First-principles data

Within r2SCAN, orthorhombic IrPd<sub>2</sub>Sc<sub>3</sub> (Cmmm) is found to have a Sc 3d projected DOS at the Fermi level (states/eV per Sc atom) of 0.51, an Ir 5d projected DOS at the Fermi level (states/eV per Ir atom) of 0.36 and a Pd 4d projected DOS at the Fermi level (states/eV per Pd atom) of 0.22.